Calculated properties

formula & symmetry & method & formation energy per atom [eV atom⁻¹] \\
\hline
TiPtS4 & P2/m, No. 10 & PBE+D3(BJ) & -0.85 \\